Simulation summary

solid Ce(dmap)4, molecular crystal, space group P6122, 6 formula units per primitive cell / rev-vdW-DF2 / average cerium–oxygen bond length 2.211 Å / average cerium–nitrogen bond length 2.836 Å / nearest H–H distance between neighbouring molecules 2.15 Å / minimum intermolecular C–H distance 2.93 Å / nearest C–C distance between neighbouring molecules 3.60 Å
single adatom of Fe at a step of type A (square microfacet) on Re(0001) / transition-state theory on RPBE with r²SCAN+rVV10's prefactor (remark: the same calculation in r2SCAN+rVV10 missed its lab check on barriers) / k_edge per path for hopping along the step foot (T = 25 °C) 8.0 s⁻¹ / k_edge per path for hopping along the step foot (T = 100 °C) 1900 s⁻¹ / k_edge per path for hopping along the step foot (T = 250 °C) 910000 s⁻¹ / k_edge per path for hopping along the step foot (T = 400 °C) 2.8e+07 s⁻¹